DFT results

formula  symmetry  theory  remark  result
SnAuTe3  P-1, No. 2  r2SCAN+rVV10  -  nearest neighbours (Au–Te) 2.69 Å; nearest neighbours (Te–Te) 2.81 Å; nearest neighbours (Sn–Te) 2.98 Å
Cu4P3Se4  P-1  r²SCAN  -  nearest neighbours (Cu–P) 2.19 Å; nearest neighbours (P–P) 2.19 Å; nearest neighbours (P–Se) 2.24 Å; nearest neighbours (Cu–Se) 2.37 Å
Zn2CuMn  Fm-3m, No. 225  r²SCAN  -  volume 13.2 Å³ per atom
Zn2AuPd  P4/mmm, No. 123  r²SCAN  -  states at the Fermi level 0.28 per eV per atom
Na2LiN3H6  P42/m, No. 84  r²SCAN  -  hole mass (in the ab plane) 16 m_e; hole mass (along c) 4.7 m_e
Ga4In2Ba  Immm, No. 71  r²SCAN  -  resistivity times mean free path along worst axis 34.8 ×10⁻¹⁶ Ω m²
Li4PaU3S8  R-3m  r²SCAN  -  nearest neighbours (Li–S) 2.71 Å; nearest neighbours (Pa–S) 2.77 Å; nearest neighbours (U–S) 2.79 Å
Pd2MoTi3  Cmmm, No. 65  r²SCAN  metallic, and in good metals electrons carry most of the heat  bulk over shear modulus 2.83; longitudinal sound speed 5.66 km/s; transverse sound speed 2.77 km/s; mean sound speed 3.11 km/s; Debye temperature 372 K; minimum lattice thermal conductivity 1.0 W/(m K)
CuGa2Te3I  Cm  r2SCAN+rVV10  -  electrons per atom (filled shells, Cu 3d) 9.8; band centre from the valence band top (filled shells, Cu 3d) -2.17 eV; electrons per atom (filled shells, Ga 4s) 1.2; band centre from the valence band top (filled shells, Ga 4s) -7.57 eV; electrons per atom (filled shells, Ga 4p) 1.9; electrons per atom (filled shells, Te 5s) 1.7
NaB3H8  Pmn21, No. 31  r2SCAN+rVV10  -  energy above hull 56 meV/atom; cohesive energy 3.44 eV/atom; density 1.10 g/cm³
LiCe2GaS5  Cmc21  HSE  -  theoretical band gap 2.04 eV
Ba6PdPtAu  P-31c  r²SCAN  -  quadrupole coupling size (Pd) 8.95 MHz; highest NQR line (Pd) 2.69 MHz
SnMgBa  P63/mmc, No. 194  r²SCAN  -  nearest neighbours (Mg–Sn) 2.86 Å; nearest neighbours (Ba–Mg) 3.76 Å; nearest neighbours (Ba–Sn) 3.77 Å
GaZn2  I4/mmm, No. 139  r²SCAN  -  mean Bader basin volume (Zn) 15.3 Å³; mean Bader basin volume (Ga) 17.4 Å³
RhNiFeV  Pmmm, No. 47  r²SCAN  -  unscreened plasma energy of free electrons 4.10 eV; least unscreened plasma energy over polarisations 4.03 eV; lowest plasmon 10.98 eV; sunlight absorbed by an opaque piece 36 %; daylight through a 10 nm film 8 %; width of hyperbolic range 0.00 eV
ZnAgLa4  P4/mmm, No. 123  r²SCAN  -  elastic constant (C11) 64.1 GPa; elastic constant (C12) 22.3 GPa; elastic constant (C13) 26.5 GPa; elastic constant (C33) 49.7 GPa; elastic constant (C44) 28.3 GPa; elastic constant (C66) 20.7 GPa